FeRu2Co5Ni2 (space group Cm)
functional: r²SCAN
remark: doubtful: it includes the strain energy of another functional's geometry
mixing energy relative to Fe3Co5Ni2 and Ru3Co5Ni2 in the Cm structure: 16.39 meV/atom